Relaxed structures from a DFT study of the gas-phase protolysis TaH3Cp2 + CH3C(O)OH → TaH2(CH3C(O)O)Cp2 + H2

They can include metastable forms and fragments. Learned potentials proposed many of the starting structures.

A free molecule (12 C, 15 H, 2 O and 1 Ta atoms, singlet), relaxed in ωB97X-D3(BJ):
30
pbc="F F F"
Ta -0.014 -0.362 0.61
C -2.12 0.894 -3.065
H -1.763 1.486 -3.917
H -2.453 -0.099 -3.405
H -2.993 1.385 -2.607
C -1.026 0.739 -2.025
O -1.374 0.001 -1.008
O 0.072 1.275 -2.155
C 1.138 1.205 1.988
H 2.161 1.023 2.311
C -0.032 0.82 2.69
H -0.069 0.308 3.649
C -1.158 1.272 1.935
H -2.204 1.133 2.198
C -0.662 1.984 0.81
H -1.267 2.433 0.026
C 0.743 1.923 0.816
H 1.396 2.329 0.046
C 1.297 -2.349 0.856
H 1.288 -2.942 1.767
C 0.448 -2.537 -0.278
H -0.346 -3.275 -0.369
C 0.867 -1.626 -1.284
H 0.406 -1.502 -2.261
C 1.91 -0.833 -0.774
H 2.393 -0.01 -1.298
C 2.184 -1.284 0.556
H 2.967 -0.907 1.21
H -0.26 -1.292 2.036
H -1.527 -1.193 0.944
